{"formula": "TiSiC2", "sg": "P3m1", "case": "under biaxial strain of -2% in the (0001) plane", "xc": "DFT (LDA)", "strain energy [meV atom⁻¹]": 8.866, "average in-plane stress (σ_xx + σ_yy)/2 (tensile > 0) [GPa]": -6.248}
{"formula": "SnHf2Sr3O9", "sg": "P-3m1", "xc": "SevenNet-0 (machine-learned potential)", "E_form [eV atom⁻¹]": -3.0}
{"formula": "MgTiSe3", "sg": "P4mm", "xc": "r2SCAN+D3(BJ)", "density [g cm⁻³]": 3.598, "⟨d_NN⟩ [Å]": 2.437, "a-axis length [Å]": 4.942, "c-axis lattice parameter [Å]": 5.841, "average first-shell bond length around the Se site [Å]": 2.550}
{"formula": "HgCdTe2", "sg": "P3m1", "case": "uniaxial strain ∥ [11-20]: -3%", "xc": "DFT (LDA)", "remark": "without LO-TO splitting", "top zone-centre optical mode [cm-1]": 155}
{"formula": "Re2W", "sg": "Fmmm", "xc": "DFT-PBE", "remark": "doubtful: it includes the strain energy of another functional's geometry", "E_form [eV atom⁻¹]": 0.2}
{"formula": "NiZr6Te2", "sg": "P-62m", "xc": "DFT (LDA)", "average volume per atom [A^3/atom]": 20}
{"formula": "VTaO4", "sg": "Cmmm", "xc": "DFT-r2SCAN", "remark": "doubtful: it includes the strain energy of another functional's geometry", "E_form [eV atom⁻¹]": -2.9}
{"formula": "VW3S8", "sg": "Pmm2", "case": "uniaxial strain ∥ [100]: -0.8%", "xc": "GFN1-xTB (tight binding)", "DOS near E_F (about ±0.4 eV) [states/eV per atom]": 0.377, "strain energy [meV atom⁻¹]": 0.518, "uniaxial tensile stress (negative in compression) [GPa]": -1.388}
{"formula": "Co3Ru3MoTi", "sg": "P4mm", "case": "external pressure of 6 GPa", "xc": "DFT (LDA)", "DOS near E_F (about ±0.2 eV) [states/eV per atom]": 1.135}
{"formula": "Ni8GeSi7", "sg": "Pm", "xc": "GFN1-xTB (tight binding)", "remark": "doubtful: it relaxed to a cell whose proportions differ from the given one's by over 8%", "average volume per atom [A^3/atom]": 14}
{"formula": "SnGeS2", "sg": "R3m", "xc": "rev-vdW-DF2", "lowest optical phonon frequency at Γ (imaginary shown as negative) [cm-1]": 53.33}
{"formula": "Co2SiO4", "sg": "Fd-3m", "case": "+2.4% biaxial strain in the (110) plane", "xc": "PET-OMat-S (machine-learned potential)", "strain energy [meV atom⁻¹]": 11.21, "average in-plane stress (σ_xx + σ_yy)/2 (tensile > 0) [GPa]": 7.421}
{"formula": "PdCuAl4", "sg": "P4/mmm", "xc": "PET-OMat-S (machine-learned potential)", "C44 [GPa]": 45.63, "Poisson's ratio (Hill)": 0.302, "longitudinal acoustic velocity (polycrystalline average) [km s⁻¹]": 5.919, "aggregate shear-wave velocity V_S [km s⁻¹]": 3.152, "elastic-constant Debye temperature T_D [K]": 408.1}
{"formula": "Re4Y2SiGeC2", "sg": "Amm2", "case": "under biaxial strain of +1.6% in the (001) plane", "xc": "DFT-PBEsol", "a-axis length [Å]": 7.432, "cell parameter along the b axis [Å]": 3.999, "c-axis lattice parameter [Å]": 10.68, "density [g cm⁻³]": 10.96, "⟨d_NN⟩ [Å]": 2.212, "shortest bond length from Ge to its first coordination sphere [Å]": 2.538}
{"formula": "Pd3Co", "sg": "P4/mmm", "case": "external pressure of 16 GPa", "xc": "DFT-PBEsol", "DOS near E_F (about ±0.2 eV) [states/eV per atom]": 0.916, "mean magnitude of the group velocity on the Fermi surface [10⁵ m/s]": 3.945, "spin polarization near the Fermi level [%]": -47.47, "max. atomic spin moment m_s [Bohr magnetons]": 1.951, "experiment": "Pd3Co (phase not stated) at ambient pressure: ordered moment = 1.92 μB (for Co, neutron diffraction)"}
{"formula": "TiS2", "sg": "P42/nmc", "case": "at 8 GPa", "xc": "DFT (LDA)", "remark": "doubtful", "DOS near E_F (about ±0.2 eV) [states/eV per atom]": 0.132}